compound; case; theory; remark; result
the gas-phase reaction Ge(dmae)2 → Ge(dmae) + dmae; dmae: 2-dimethylaminoethoxo; PBE0-D3(BJ); not checked against measurements; "BDE at 298 K 369.5 kJ mol⁻¹; ΔS of reaction at T = 298 K and p = 1 bar 220 J/(mol K)"
gas-phase reaction Pt(MeCp)Me3 → Pt(MeCp)Me2 + Me; -; ωB97M(2)//PBE0-D3(BJ); not checked against measurements; BDE at 298 K 231.6 kJ mol⁻¹
gas-phase reaction InMe2(StBu) → InMe2 + StBu; -; ωB97M-V//PBE0-D3(BJ); not checked against measurements; "BDE at 298 K 313.6 kJ mol⁻¹; Gibbs free energy change of the reaction at 298 K and 1 bar 260 kJ mol⁻¹; Gibbs free energy change of the reaction at 500 K and 1 bar 222 kJ mol⁻¹; Gibbs free energy change of the reaction at 700 K and 1 bar 183 kJ mol⁻¹"
gas-phase reaction Mo(iPr-amd)3 → Mo(iPr-amd)2 + iPr-amd; iPr-amd: N,N'-diisopropylacetamidinato; r2SCAN-D4//PBE0-D3(BJ); not checked against measurements; BDE at 298 K 364.0 kJ mol⁻¹
gas-phase reaction Zn(OtBu)2 → Zn(OtBu) + OtBu; -; CCSD(T)//PBE0-D3(BJ); not checked against measurements; BDE at 298 K 380.7 kJ mol⁻¹
gas-phase reaction Ti(OMe)3(OSiMe3) → Ti(OMe)3 + OSiMe3; -; ωB97M(2)//PBE0-D3(BJ); not checked against measurements; BDE at 298 K 473.4 kJ mol⁻¹
gas-phase reaction GaCl(OiPr)2 → GaCl(OiPr) + OiPr; -; PBE0-D3(BJ); not checked against measurements; "BDE at 298 K 348.3 kJ mol⁻¹; ΔS of reaction at T = 298 K and p = 1 bar 191 J/(mol K)"
gas-phase reaction InCl2(hmds) → InCl2 + hmds; hmds: bis(trimethylsilyl)amido; ωB97M-V//PBE0-D3(BJ); not checked against measurements; "BDE at 298 K 326.0 kJ mol⁻¹; Gibbs free energy change of the reaction at 298 K and 1 bar 265 kJ mol⁻¹; Gibbs free energy change of the reaction at 500 K and 1 bar 220 kJ mol⁻¹; Gibbs free energy change of the reaction at 700 K and 1 bar 176 kJ mol⁻¹"
the gas-phase reaction Se(SiH3)2 → Se(SiH3) + SiH3; -; PBE0-D3(BJ); -; "BDE at 298 K 313.9 kJ mol⁻¹; ΔS of reaction at T = 298 K and p = 1 bar 150 J/(mol K)"
gas-phase reaction CdH → Cd + H; -; r2SCAN-D4//PBE0-D3(BJ); -; BDE at 298 K 94.8 kJ mol⁻¹
gas-phase reaction Rh(hfac)(chd) → Rh(hfac) + chd; chd: 1,3-cyclohexadiene, hfac: hexafluoroacetylacetonato; CCSD(T)//PBE0-D3(BJ); "not checked against measurements; a ground state's spin is unsure"; BDE at 298 K 349.9 kJ mol⁻¹
gas-phase reaction BMe3(OMe2) → BMe3 + Me2O; -; PBE0-D3(BJ); this method missed its lab check; "BDE at 298 K 15.9 kJ mol⁻¹; ΔS of reaction at T = 298 K and p = 1 bar 175 J/(mol K)"